Calculated properties

## rhombohedral Nb₃MoS₈ [R3m, no. 160]
HSE06+D3(BJ) results
volume per atom: 17.6 Å3/atom